At the r2SCAN+rVV10 on rev-vdW-DF2 geometries level, an ordered monolayer of the carboxylic acid C13H26O2 (R-COOH → RCOO* + H*, R = dodecyl, H* on a surface anion) on bare (10-10)-oriented GaN surface (remark: this kind of calculation missed its lab check) shows a surface coverage that minimizes the energy per molecule (out of 2.43, 3.04 and 4.06) of 3.04 molecules/nm².
At the r2SCAN+rVV10 level, the reaction Si3H8(g) → SiH(SiH3)2* + H* (dissociative adsorption) at the two atoms of one dimer (bare Ge and bare Ge) on otherwise chlorine-covered germanium (001)-(2×1) surface (2.56 nm² cell) shows a ZPE correction to the activation barrier, relative to the adsorbed state of -0.05 eV, a ZPE(TS) − ZPE(separated reactants) of -0.02 eV, a ΔZPE_ads before reaction of 0.03 eV and a zero-point correction to ΔE$_{rxn}$, from the separated reactants to the product of 0.06 eV.
At the GGA-PBEsol level, Al3Sc in Pm-3m (L12 structure, in shear on (001) along [110], other stresses relaxed) (remark: past the first instability in r2SCAN) shows a true shear stress at a shear strain of 24.5% of 11.8 GPa, a true shear stress at a shear strain of 28% of 12.1 GPa, a true shear stress at a shear strain of 31.5% of 11.9 GPa and a true shear stress at a shear strain of 35% of 11.0 GPa.
According to r²SCAN, an isolated Ti atom dissolved interstitially in an amorphous Si-rich SiN:H dielectric (H atomic fraction 13%) (charge +3, mean over cells' lowest sites) (remark: the glass is a bond-switching model; the guest binds to a flaw of the glass in some cells) has a net magnetic moment (spin) of 1 μB.
At the r2SCAN on HSE06 geometries level, Au substituting for Mg in MgO (charge +2, spin 1/2, about D4h symmetry, nucleus: Mg with 6 O at 2.05 to 2.18 Å, 3.04 Å from the atom with the most spin, mean of 8 alike) (remark: the isotropic part lacks core polarization) shows a ²⁵Mg isotropic hyperfine coupling constant of 0.72 MHz and an anisotropic ²⁵Mg hyperfine coupling constant b (A∥ = a + 2b) of -0.09 MHz.
At the PBEsol on HSE06 geometries level, C on O's site next to interstitial Cu in monoclinic HfO2 in P21/c (charge 0, spin 1/2, on the O site with 4 Hf at a mean 2.20 Å, about C1 symmetry) shows a total spin-up minus spin-down population of the C atoms of 0.55 electrons, a total spin-up minus spin-down population of the Cu atoms of 0.13 electrons, a total spin-up minus spin-down population of the Hf atoms of 0.11 electrons and a total spin-up minus spin-down population of the O atoms of 0.21 electrons.
According to r2SCAN+rVV10, the reaction Si(Me2amd)* + H(Me2amd)(g) → Si(Me2amd)2* + H* (on O) (Me2amd = N,N'-dimethylacetamidinate) at a top Si atom (originally bonded to 4 O) on amorphous SiO2 with 1.4 free OH per nm² (1.45 nm² cell) (remark: not checked against measurements; a state may be metastable; another Si also takes a fifth neighbour, which the equation doesn't show; one patch of a glass that a learned potential made; the site is in a strained three-membered ring; the surface is metastable, as it has a lower form) has an energy change on ligand uptake of -0.10 eV.
At the ωB97M-V/C-PCM//B3LYP-D4 level, the aqueous cleavage of the Si-Si bond of Si(OH)3-SiH2BH3⁻ (a cluster model of boron-doped silicon) by HF2⁻ (3 further explicit waters, etchant at 1 mol/L, associative path) (remark: this method missed its lab check; the change with temperature is unreliable; continuum solvation is poor at so high a charge) shows a log10 of the pseudo-first-order Eyring rate constant per bond in s⁻¹ at 80 °C and 1 mol/L etchant of -6.9.
At the r2SCAN-D4/SMD//B3LYP-D4 with 12 explicit outer waters level, the reaction [Ca(C$_3$H$_2$O$_4$)(H$_2$O)$_7$](aq) ⇌ [Ca(C$_3$H$_2$O$_4$)(OH)(H$_2$O)$_5$]⁻(aq) + H$_2$O + H⁺(aq) (ligand, in any protonation state: malonate) (remark: the same calculation in ωB97M-V/SMD missed its lab check; the method's mean absolute error on like measurements is 2.6 log units) shows a −log₁₀ K$_a$ (T = 25 °C) of 10.1.
At the LDA level, zinc blende AlN with Mg on 16.7% of the cation sites and Ge on 16.7% of the cation sites (stress-free, one quasi-random Al32Mg8Ge8N48 cell) (remark: not checked against measurements) shows a ΔE vs. wurtzite (B4) of 19.2 meV per formula unit.
According to r²SCAN, interstitial H near the interfaces of the HfO$_2$/SiO$_2$ stack on Si(001) (2.8 Å into the amorphous SiO2 from interface 3, the second interface of SiO2 with HfO2, bonded to 1 O at charge +1, bonded to 1 Si at charge -1, Fermi level at the VBM of Si, against H2 molecules) (remark: one site in one model; not checked against measurements) has a formation energy (q = +1) of 0.25 eV.
At the HSE06 on r2SCAN geometries level, a Ga atom (neighbours O at 1.85, 1.89, 1.90, 1.91 and 2.12 Å; nearest metal Ga at 2.85 Å; 4.37 Å from the defect) at an O vacancy holding one H (charge 0; as H on metal; the missing O was bonded to 3 Ga; nearest metals Ga at 1.5 Å, Ga at 1.7 Å, Ga at 2.7 Å, Ga at 2.8 Å and Ga at 3.4 Å) in non-crystalline Ga$_2$O$_3$ (remark: not checked against measurements; a learned potential made the glass; this method's Ga and In couplings were 30 to 70% too small in two measured radicals; the isotropic part lacks core polarization; this form is never the stable one in HSE06) shows an isotropic hyperfine parameter for ⁶⁹Ga of 57.5 MHz, a ⁶⁹Ga principal hyperfine coupling (smallest in magnitude) of 55.0 MHz, a gallium-69 principal hyperfine parameter A of intermediate magnitude of 55.1 MHz and a principal value of A(⁶⁹Ga) with the largest magnitude of 62.4 MHz.
At the HSE06-D3(BJ)//r2SCAN+rVV10 level, the reaction O-H* + SiH3(NiPr2) → O-SiH3* + HNiPr2 (first ligand exchange) on Si(111), with one OH on each top Si atom (1.15 nm² cell) (remark: its k-points omit Γ, so the gap may be too wide) shows a calculated thin-slab E$_g$ including surface states prior to reaction of 1.74 eV, an ε$_{HOMO}$ of the starting slab relative to the vacuum level of -4.91 eV, a slab ε$_{LUMO}$ referenced to the vacuum level (before reaction) of -3.17 eV, a calculated thin-slab band gap including surface states after the reaction and removal of any gaseous product of 1.74 eV, a slab HOMO energy vs. vacuum after reaction (any gas-phase product removed) of -4.95 eV and a lowest unoccupied eigenvalue of the final-state slab (E$_{vac}$ = 0, any gas-phase product removed) of -3.21 eV.
At the DD-PBE0 on r2SCAN+rVV10 geometries level, rutile-phase TiO$_2$ containing 4 Zn and 8 Ta in place of Ti atoms per 12 formula units (lowest arrangement found, stress-free, space group P42/mnm) (remark: not checked against measurements) shows a calculated band gap E$_g$ of 4.58 eV.
At the PBEsol + Landauer transport level, Zn solute at the Al Σ5(310)[001] STGB (fcc) (substituting for Al, 3.96 solute atoms per nm²) (remark: the same calculation in r2SCAN missed its lab check on pure metals' clean boundaries; may not be converged) shows an additional specific resistance due to the solute of 0.028 fΩ m², an area-normalized resistance of 0.346 fΩ m², a mean probability of electron backscattering at the interface of 34.4 % and a Landauer G/A of 0.9953 ×10¹⁵ S/m².
At the HSE06 level, La on Si's site near the interface of SiO2 on Si0.75Ge0.25(001) strained to Si (1.7 Å into the amorphous SiO2 from interface 1, at a site bonded to 4 O) (remark: one site in one model) shows a net spin magnetic moment in charge state -1 of 0.00 μB, a nearest-neighbour distance of the La atom (La–O), q = -1 of 2.181 angstrom and an atomic charge of La in the intrinsic atomic orbital basis, charge state -1 of 1.25 e.
According to r²SCAN, a Zn atom (bonded to 4 O; 3.73 Å from the defect) at an O vacancy with one H 3.9 Å away (charge -1; as H on metal; the missing O was bonded to 2 In and 1 Zn; the metals nearest to the vacant site are Ga at 1.1 Å, Zn at 1.8 Å, Zn at 2.0 Å, In at 3.3 Å and Zn at 3.4 Å) in amorphous phase of In-Ga-Zn-O with 3:1:1 cation stoichiometry (remark: not checked against measurements; a learned potential made the glass; it may ionize in a larger cell; metals trap two of the electrons, and in HSE06 such forms are almost never as stable as charge +1; without the cell's charged background, about 0.2 eV higher per unit of positive charge; with the core hole its sign may differ) has an initial-state contribution to the Zn 1s binding energy shift from the average over Zn atoms in the defect-free film of -0.26 eV and an initial-state Zn 1s core-level binding energy shift relative to the same atom in the defect-free structure of -0.24 eV.
At the r2SCAN+rVV10 level, the band of the bend of SH bonded to Si and Zn (mixed with the rock of CH3 bonded to Si; the higher in wavenumber of 2 such; one mode per cell) at the reacting site after the step S-H* + SiMe3(NMe2) → S-SiMe3* + HNMe2 on sphalerite-type ZnS(110) with a 2:1 mix of molecular and dissociated (SH + H) H$_2$S, totaling one molecule per surface Zn (1.2 nm² cell) (remark: the product may have lower forms) shows a share of the assigned vibration in the band of 64 %.
At the HSE06 level, Mo substituting for Si in 4H-SiC (4H polytype, charge -1, spin 3/2, on the quasi-cubic site of Si, about Cs symmetry, nucleus: Si with 4 C at 1.85 to 1.91 Å, 3.06 Å from the atom with the most spin, mean of 3 alike) (remark: the isotropic part lacks core polarization) shows a ²⁹Si HFC A$_{xx}$ (principal value of smallest magnitude) of -15.9 MHz, a median-magnitude eigenvalue of A(²⁹Si) of -16.2 MHz and a ²⁹Si principal hyperfine coupling constant of largest magnitude of -18.8 MHz.
According to r2SCAN+rVV10, the reaction O-H* + ZnMe2 → O-ZnMe* + CH4 (first ligand exchange) on hydroxylated α-Al$_2$O$_3$ (0001) with a bridging OH density of 15.3 nm⁻² (1.37 nm² cell) (remark: charges from the smooth valence density) has a Bader charge Q$_B$ (reacting H, TS) of 0.38 e, a Bader charge Q$_B$ (reacting Zn, TS) of 1.07 e and a Bader charge Q$_B$ (reacting C, TS) of -0.31 e.
According to HSE06, C on N's site next to O on N's site in Si2N2O in Cmc21 (charge +1, spin 1/2, about C1 symmetry, nucleus: O with 2 Si at 1.61 to 1.63 Å, 2.76 Å from the atom with the most spin) has an a$_{iso}$(¹⁷O) of -17.9 MHz, a ¹⁷O dipolar hyperfine coupling T (A∥ = a$_{iso}$ + 2T) of -3.27 MHz, an electric quadrupole interaction constant eQV_zz/h of O-17 of -5.18 MHz, a quadrupole asymmetry parameter of 0.13, a net unpaired spin inside the atomic Voronoi polyhedron of 0.021 electrons and a PAW-sphere s spin population of the atom of 0.002 electrons.
According to GGA-PBEsol, the band of the Si-N stretch of NH2 bonded to Si (3 modes per cell) on β-Si$_3$N$_4$(10-10) with 4.5 NH$_2$/nm² and 4.5 NH/nm² (1.3 nm² cell) (remark: not checked against measurements; rough, from few k-points) has a sum of the two in-plane components of the infrared intensity per cell of 41 km/mol.
At the r2SCAN+rVV10 level, NaCl-type Zn$_{0.67}$Mg$_{0.33}$O with La on 4.17% of cation sites, compensated by 2.08% cation-site vacancies (stress-free, one quasi-random Zn29Mg16La2O48 cell) (remark: the same calculation in HSE06 missed its lab check) shows a calculated band gap E$_g$ (counting any defect levels) of 2.39 eV.
According to r²SCAN, an O vacancy near the interface of amorphous ZrO2 on amorphous Al2O3 (0.6 Å into the amorphous ZrO2 from interface 1, total charge 0, reaction: the O vacancy + H2 → 2 H on its cations) (remark: one path at one site in one model; the H2 is bound to the site; an end point may not be fully relaxed; not checked against measurements) has a final-state energy on the reaction path, measured from the unreacted neutral site and isolated H$_2$ of -0.63 eV.
According to HSE06, the Ga_Si substitutional defect near the Si$_3$N$_4$/GaN interface, polar-face model (2.6 Å into the amorphous Si3N4 from interface 1, the Ga face, (0001), of GaN against Si3N4, at a site bonded to 4 N) (remark: one site in one model; the defect moves or rebonds away from this site; this method missed its lab check) has an isotropic part of the 14N hyperfine tensor at the atom with the largest spin, charge state 0 of 33.3 MHz.
At the r²SCAN level, an O atom (bonded to 1 In, 1 Ga and 1 Zn at 1.82 to 2.12 Å) in amorphous phase of In-Ga-Zn-O with 1:1:2 cation stoichiometry (defect-free, quenched sample 8) (remark: such values missed their lab check; a learned potential made the glass) shows a nuclear quadrupole coupling constant C_Q of ¹⁷O of 5.37 MHz and a η (EFG) of 0.46.
According to DD-RSH-CAM, Rh substituting for Mo in 3R-MoS$_2$ in R3m, no. 160 has a maximum stable charge state of 1 e.
According to r²SCAN, an O atom (bonded to 3 In and 1 Zn at 2.08 to 2.29 Å) in amorphous In-Ga-Zn oxide (In:Ga:Zn = 5:1:3) (defect-free, quenched sample 5) (remark: such values missed their lab check; a learned potential made the glass) has a nuclear quadrupole coupling constant C_Q of ¹⁷O of 3.35 MHz and a η (EFG) of 0.52.
According to HSE06 on r2SCAN geometries, an O atom (bonded to 3 In and 1 Zn; 3.91 Å from the defect) at an O vacancy (charge 0; the missing O was bonded to 4 In; nearest metals In at 1.4 Å, In at 2.0 Å, In at 2.4 Å, In at 2.8 Å and Zn at 3.7 Å) in non-crystalline In-Zn oxide of metal composition In:Zn = 2:1 (remark: such values missed their lab check; a learned potential made the glass; the sign means little, as η is near 1) has a nuclear quadrupole coupling constant C_Q of ¹⁷O of -3.44 MHz.
At the LAK on r2SCAN geometries level, an O atom (bonded to 1 In and 2 Ga; 3.74 Å from the defect) at interstitial H (charge -1; as H on metal; nearest metals In at 2.0 Å, In at 2.0 Å, Ga at 2.6 Å, Zn at 3.2 Å and In at 3.3 Å) in amorphous phase of In-Ga-Zn-O with 2:3:1 cation stoichiometry (remark: such values missed their lab check; a learned potential made the glass; usually not the lowest form at this charge) shows a nuclear quadrupole coupling constant C_Q of ¹⁷O of 5.80 MHz.
At the PBEsol ΔSCF on HSE06 geometries level, an N atom (bonded to 4 Si at 1.73 to 1.93 Å; 5.0 Å from the defect's centre; 5.5 Å into the amorphous Si3N4 from the interface at the metal face (0001) of Al0.25Ga0.75N) at an N vacancy (charge +3; 3.7 Å into the amorphous Si3N4 from the interface at the N face (000-1) of Al0.25Ga0.75N) in a stack of Si3N4 on the polar faces of Al0.25Ga0.75N (remark: atoms' shifts narrowly missed their lab check; one small model of the interface; includes a wider rearrangement of the stack; atoms move off their sites; a bond of the stack has broken) shows a N 1s CLS vs. the same atom with the defect absent of 2.35 eV, a N 1s initial-state shift referenced to the same atom without the defect of 2.60 eV and a final-state term of ΔE$_B$(N 1s) relative to the same atom in the defect-free model of -0.25 eV.
According to r2SCAN ΔSCF on r2SCAN+rVV10 geometries, a C atom (in C4H12NSi; bonded to 2 H, N and C; one of 2 alike) of the adsorbed product of the step Si-H* + SiH2(NEt2)2 → Si-SiH2(NEt2)* + HNEt2 on Si0.5Ge0.5(100)-(2×1), with one H on each dimer atom (coverage 0.82 per nm²) (remark: not checked against measurements; one random arrangement of the alloy; the product may have lower forms) has a C 1s core-level shift (CLS) vs. gas-phase BDEAS C bonded to 2 H, N and C of -0.67 eV, an initial-state part of the C 1s shift (relative to C bonded to 2 H, N and C in gaseous SiH2(NEt2)2) of 0.47 eV and a final-state (screening) part of the C 1s shift (relative to C bonded to 2 H, N and C in gaseous SiH2(NEt2)2) of -1.14 eV.